Calculations on Eu3NpO7 (#2) with r²SCAN yield an average volume of europium atoms by Bader partitioning of 16.2 Å^3, an average volume of neptunium atoms by Bader partitioning of 14.4 Å^3 and an average volume of oxygen atoms by Bader partitioning of 14.6 Å^3.

With r²SCAN, we obtain for Ba2PdPt3Ge4 (#115) a Fermi-level density of states of 0.48 per eV per atom.

Calculations on RbLi2AcI6 (#148) with r²SCAN+rVV10 yield a η_Q(Ac) of 0.00, a principal EFG component V_zz at the I site of 4.47 ×10²¹ V/m², a η_Q(I) of 0.45, a magnitude of the I quadrupole coupling constant of 74.4 MHz and a highest ν_NQR(I) of 21.5 MHz.

Calculations on Cr6O11 (#2) with HSE06 yield a calculated smallest direct gap of 0.21 eV.

Calculations on LiLaOTe (#129) with r²SCAN shifted to the HSE06 gap yield a threshold energy for direct absorption of 1 per micrometer of 3.34 eV, a calculated onset energy in excess of the band gap E_g of 0.39 eV, a threshold energy for direct absorption of 10 per micrometer of 3.82 eV, a direct optical absorption coefficient α at λ = 589 nm of 0.00 per μm and an ideal PCE at 0.5 μm absorber thickness (direct transitions only) of 1.8 %.

With r²SCAN, we obtain for Sc2MgSiC (#123) a bare plasma frequency ω_pl of 2.02 eV, a root mean square (RMS) electron velocity on the Fermi surface of 5.50 ×10⁵ m/s, an interconnect figure of merit ρλ of 67.2 ×10⁻¹⁶ Ω m², a minimum plasma frequency of 1.88 eV, a maximum plasma energy ħω_p of 2.29 eV and a ρ_0λ along the best axis of 53.3 ×10⁻¹⁶ Ω m².

With r²SCAN, we obtain for CaLaN4 (#5) a Fermi-level density of states of 0.47 per eV per atom.

With r²SCAN with spin–orbit coupling, we obtain for Ca2GeS4 (#70) a SOC-corrected r2SCAN band gap of 2.44 eV.